{"compound": "adsorbate-free Ni(111) surface", "system": "ordered monolayer of C6H6O (R-OH → RO* + ½ H2, R = phenyl), molecular coverage 3.21 nm⁻², 1 per periodic cell", "method": "optB88-vdW on rev-vdW-DF2 geometries", "remark": "not checked against measurements; uncertain by about 0.2 μB", "coating-induced spin moment change of the ferromagnetic slab [μB per molecule]": -0.4}